First-principles data

(0001) surface of AlN with three fluorine atoms for every four outermost aluminum atoms, surface Al atom (bonded to 3 N, and to Br of the adsorbate; 1.7 Å below the adsorbate-free surface's top heavy atom) beside reacted HBr (split into Br (on Al) and H (on F)), surface coverage 1.00 nm⁻² by r²SCAN on r²SCAN+rVV10 geometries (remark: the slab has an unscreened polarization field; other products may be lower) → ground-state Bader charge of Al 2.38 e, QTAIM charge of Al in the presence of the core hole, including the hole's charge 2.53 e
α-Al2O3(1-102) after hydroxylation, with 4.1 OH/nm² in terminal and 4.1 OH/nm² in bridging positions, surface Al atom (bonded to 6 O; 1.7 Å below the adsorbate-free surface's top heavy atom) beside reacted HBr (split into Br (on Al) and H (on O)), surface coverage 0.82 nm⁻² by r²SCAN on r²SCAN+rVV10 geometries (remark: other products may be lower) → ground-state Bader charge of Al 2.51 e, QTAIM charge of Al in the presence of the core hole, including the hole's charge 2.97 e
rhombohedral LaAlO3 (R-3c, no. 167), substitutional copper on the aluminum site, charge -2, atom: Al with 6 O at 1.80 to 1.93 Å, 3.9 Å from the defect by r2SCAN → ground-state Bader charge of Al 2.52 e, Al Bader charge variation ΔQ with respect to the perfect lattice 0.00 e